At the PBE0-D3(BJ)//ωB97X-D3(BJ) level, gaseous TiFCl⁻ (doublet, anion of: chlorofluorotitanium) (remark: a ground state's spin is unsure) shows a quartet-state electronic energy with respect to the doublet state of -0.04 eV. According to ωB97M-V//ωB97X-D3(BJ), gaseous Ir(OMe)⁻ (doublet, anion of: methoxoiridium) (remark: a ground state's spin is unsure) has a quartet-state electronic energy with respect to the doublet state of 0.03 eV. At the r2SCAN-D4//ωB97X-D3(BJ) level, gaseous W(PF3)⁻ (doublet, anion of: (trifluorophosphine)tungsten) (remark: a ground state's spin is unsure) shows a quartet-state electronic energy with respect to the doublet state of 0.02 eV. According to ωB97M-V//ωB97X-D3(BJ), gaseous WF3Cl⁻ (doublet, anion of: chlorotrifluorotungsten) has a quartet-state electronic energy with respect to the doublet state of 0.17 eV. At the PBE0-D3(BJ)//ωB97X-D3(BJ) level, gaseous RhF2(OH)⁻ (doublet, anion of: difluoro(hydroxo)rhodium) shows a quartet-state electronic energy with respect to the doublet state of 0.29 eV. According to ωB97M-V//ωB97X-D3(BJ), gaseous Hf(MeCp)(NMe2)⁻ (doublet, anion of: (dimethylamido)(methylcyclopentadienyl)hafnium) has a quartet-state electronic energy with respect to the doublet state of 0.66 eV. At the PBE0-D3(BJ)//ωB97X-D3(BJ) level, gaseous RuOCl2⁺ (doublet, cation of: dichlorooxoruthenium) shows a quartet-state electronic energy with respect to the doublet state of 0.12 eV. According to B2GP-PLYP-D3(BJ)//ωB97X-D3(BJ), gaseous Mo(CO)(PF3)⁻ (doublet, anion of: carbonyl(trifluorophosphine)molybdenum) has a quartet-state electronic energy with respect to the doublet state of 0.35 eV. According to PBE0-D3(BJ)//ωB97X-D3(BJ), gaseous Ru(MeCp)(NH2)⁻ (doublet, anion of: amido(methylcyclopentadienyl)ruthenium) has a quartet-state electronic energy with respect to the doublet state of 0.60 eV. At the PBE0-D3(BJ)//ωB97X-D3(BJ) level, gaseous PtOF2⁻ (doublet, anion of: difluorooxoplatinum) shows a quartet-state electronic energy with respect to the doublet state of 0.36 eV. At the PBE0-D3(BJ)//ωB97X-D3(BJ) level, gaseous Ti(NH2)(NMe2)⁻ (doublet, anion of: amido(dimethylamido)titanium) shows a quartet-state electronic energy with respect to the doublet state of 0.28 eV. According to PBE0-D3(BJ)//ωB97X-D3(BJ), gaseous TiCp(NH2)⁻ (doublet, anion of: amido(cyclopentadienyl)titanium) (remark: a ground state's spin is unsure; more diffuse functions might bind the anion more; the ion is at best metastable) has a quartet-state electronic energy with respect to the doublet state of -0.12 eV. According to B2GP-PLYP-D3(BJ)//ωB97X-D3(BJ), gaseous NiF(acac)⁺ (doublet, cation of: (acetylacetonato)fluoronickel) (remark: a ground state's spin is unsure) has a quartet-state electronic energy with respect to the doublet state of 0.01 eV. At the B2GP-PLYP-D3(BJ)//ωB97X-D3(BJ) level, gaseous PtBr2⁺ (doublet, cation of: platinum dibromide) (remark: a ground state's spin is unsure) shows a quartet-state electronic energy with respect to the doublet state of 0.23 eV. According to PBE0-D3(BJ)//ωB97X-D3(BJ), gaseous RuOCl2⁻ (doublet, anion of: dichlorooxoruthenium) has a quartet-state electronic energy with respect to the doublet state of 0.21 eV. At the B2GP-PLYP-D3(BJ)//ωB97X-D3(BJ) level, gaseous Fe(dmbd)(CO)2⁺ (doublet, cation of: dicarbonyl(2,3-dimethylbutadiene)iron) (remark: a ground state's spin is unsure) shows a quartet-state electronic energy with respect to the doublet state of 0.47 eV. According to r2SCAN-D4//ωB97X-D3(BJ), gaseous Mo(CO)2(N2)⁻ (doublet, anion of: dicarbonyl(dinitrogen)molybdenum) has a quartet-state electronic energy with respect to the doublet state of 0.44 eV. At the PBE0-D3(BJ)//ωB97X-D3(BJ) level, gaseous RhCl(NH2) (name: amidochlororhodium) (remark: a ground state's spin is unsure) shows a quartet-state electronic energy with respect to the doublet state of -0.04 eV. At the PBE0-D3(BJ)//ωB97X-D3(BJ) level, gaseous Ti(NMe2)2⁻ (doublet, anion of: bis(dimethylamido)titanium) shows a quartet-state electronic energy with respect to the doublet state of 0.24 eV. According to ωB97M-V//ωB97X-D3(BJ), gaseous TaOI⁻ (doublet, anion of: iodooxotantalum) has a quartet-state electronic energy with respect to the doublet state of 0.29 eV. According to PBE0-D3(BJ)//ωB97X-D3(BJ), gaseous ZrF (name: zirconium monofluoride) (remark: a ground state's spin is unsure) has a quartet-state electronic energy with respect to the doublet state of -0.18 eV. At the ωB97M-V//ωB97X-D3(BJ) level, gaseous NiBr2⁺ (doublet, rearranged, cation of: nickel dibromide) (remark: a ground state's spin is unsure; spin-contaminated) shows a quartet-state electronic energy with respect to the doublet state of 0.12 eV. At the r2SCAN-D4//ωB97X-D3(BJ) level, gaseous Ir(O2CH)⁻ (doublet, rearranged, anion of: (formato)iridium) (remark: a ground state's spin is unsure) shows a quartet-state electronic energy with respect to the doublet state of -0.04 eV. According to PBE0-D3(BJ)//ωB97X-D3(BJ), gaseous RhMeF (name: fluoro(methyl)rhodium) has a quartet-state electronic energy with respect to the doublet state of 0.23 eV.